Calculations on Fe_{Mg} in MgO (Fm-3m) (charge +2, spin 2, about D4h symmetry, nucleus: Mg with 6 O at 2.06 to 2.16 Å, 4.25 Å from the atom with the most spin, mean of 2 alike) with HSE06 (remark: the isotropic part lacks core polarization) yield a ²⁵Mg HFC principal component Aii (smallest in magnitude) of -0.26 MHz, an intermediate-magnitude principal value of the ²⁵Mg hyperfine tensor of -0.26 MHz and a largest-magnitude ²⁵Mg A-tensor eigenvalue of -0.65 MHz.